According to rev-vdW-DF2//r2SCAN+rVV10, the etch step (*O)2Si(OH)2 + H2O(g) + H2O(g) → (*O)Si(OH)3 + *OH + H2O(g) (H2O breaking the Si-O back bond, with a second H2O as the proton's relay; once the site has reacted with 1 H2O) on amorphous SiO2 with 4.1 OH per nm² (at the Si that starts bonded to O at 1.62, O at 1.63, O at 1.63 and O at 1.64 Å, whose 1.63 Å bond breaks, 1.45 nm² cell) (remark: r2SCAN+rVV10 missed its lab check on barriers; a higher saddle may lie on the way; one patch of a glass that a learned potential made; one site of one small amorphous model; the surface is metastable, as it has a lower form) has a barrier height ΔE‡ above the adsorbed pre-reaction complex of 1.15 eV, a ΔE_TS vs. isolated reactants of -0.20 eV and a transition-state energy relative to the adsorbed products of 0.73 eV.

At the ωB97M-V//r2SCAN+rVV10 with a CCSD(T) cluster correction level, the reaction O-H* + SiMe3(NMe2) → O-SiMe3* + HNMe2 (first ligand exchange) on Si(100)-(2×1), OH + H on every dimer, non-alternating (all OH on the same side of the dimer row) (A = 1.18 nm² per surface cell) (remark: r2SCAN+rVV10 missed its lab check on barriers) shows a ΔE‡ (from the adsorbed state) of 0.52 eV, an energy of the transition state above the separated reactants of -0.27 eV, a barrier for the back reaction of the adsorbed products of 1.06 eV and a ΔE‡_overall, largest rise from any state to a subsequent one, desorption step included of 0.52 eV.